HSE06 on r2SCAN geometries gives an O atom (bonded to 1 In and 3 Zn; 2.80 Å from the defect) at interstitial H (charge +1; as a hydroxyl; nearest metals Ga at 2.5 Å, Zn at 2.5 Å, Zn at 2.5 Å, Zn at 2.6 Å and Ga at 3.0 Å) in amorphous InGaZnO4 (remark: such values missed their lab check; a learned potential made the glass) a ¹⁷O quadrupole coupling constant (C_Q) of 3.60 MHz.